{"formula": "La2Mn3FeSi4", "sg": "P-4m2", "xc": "DFT (r2SCAN)", "DOS(EF) [per eV per atom]": 0.27}
{"formula": "La7Pt2Ge2", "sg": "Imm2, orthorhombic", "xc": "DFT (r2SCAN)", "μ_0M_s [T]": 0.11, "spin polarization at the Fermi level [%]": 8}
{"formula": "CaPtGa", "sg": "P63/mmc, hexagonal", "xc": "DFT (r2SCAN)", "ε2 at 0.5 eV excluding the intraband (Drude) term": 26, "ε2 at 0.75 eV excluding the intraband (Drude) term": 8.5, "ε2 at 1 eV excluding the intraband (Drude) term": 5.5, "ε2 at 1.25 eV excluding the intraband (Drude) term": 5.3, "ε2 at 1.5 eV excluding the intraband (Drude) term": 13, "ε2 at 2 eV excluding the intraband (Drude) term": 12}
{"formula": "Sc2Cu6Al", "sg": "P-3m1, trigonal", "xc": "DFT (r2SCAN)", "reflectance at 450 nm [%]": 45, "reflectance at 550 nm [%]": 61, "reflectance at 633 nm [%]": 72, "reflectance at 650 nm [%]": 73}